{"formula": "monoclinic zirconium oxide", "case": "tellurium on the oxygen site (Te_O), charge +2, on the O site with 3 Zr at 2.05 to 2.16 Å, atom: Zr with 6 O at 2.03 to 2.29 Å and 1 Te at 2.63 Å, 2.5 Å from the defect", "xc": "r2SCAN ΔSCF", "remark": "such values missed their lab check, which had only other elements", "initial-state Zr 3d binding-energy shift with respect to the pristine crystal [eV]": 0.10}